DFT results

Q: What does DD-RSH-CAM give for Mg on Zn's site in zinc-blende ZnS (F-43m)?
A: The only stable charge is 0.00 e.

Task: estimate the HSE06 on r²SCAN geometries result for Be substituting for Ga at the Ga core of an intrinsic (vacancy-type) Frank partial in cubic GaAs (F-43m) (Burgers vector 1/3⟨111⟩, line along ⟨110⟩, fault plane (111), lowest core structure found, one defect per 16.0 Å of line) (remark: the same calculation in r2SCAN missed its lab check in Si; includes the potential of a charged line, which depends on the cell).
Answer: binding energy to the dislocation (positive if they attract, Fermi level 0.1 eV above the valence band) 0.83 eV and binding energy to the dislocation (positive if they attract, Fermi level 1.22 eV above the valence band) 0.14 eV

Q: What does RPBE ΔSCF on r²SCAN+rVV10 geometries give for a surface Cu atom (bonded to 9 Cu, and to I of the adsorbate; 0.1 Å above the adsorbate-free surface's top heavy atom) beside intact adsorbed HI on clean Cu(111) (coverage 1.14 per nm²) (remark: its lab check passed, but had no case like this; at best metastable, as a reacted form is lower)?
A: The core-level Cu 2p3/2 binding energy (from the Fermi level, calibrated to one measured line) is 932.74 eV and the core-level Cu 2p3/2 binding-energy shift (relative to the substrate's own line) is -0.07 eV.

Q: What does r²SCAN ΔSCF on r²SCAN+rVV10 geometries give for a surface Zr atom (bonded to 6 O, and to C of the adsorbate; 1.2 Å below the adsorbate-free surface's top heavy atom) beside the adsorbed product of the step O-Zr(NMe2)3* → O-Zr(NMe2)(NMeCH2)* + HNMe2 (earlier: Zr(NMe2)4 binds at O-H and loses NMe2 as HNMe2) on hydroxylated m-ZrO2(-111) slab with 4.5 bridge-bonded OH per nm² of surface (coverage 0.75 per nm²) (remark: its lab check passed, but had no case like this; its calibration, in a metal, may not carry over; the product may have lower forms; less sure for a transition metal in a compound)?
A: The core-level Zr 3d5/2 binding energy (from the vacuum level of the adsorbate-free surface, calibrated to one measured line) is 186.09 eV.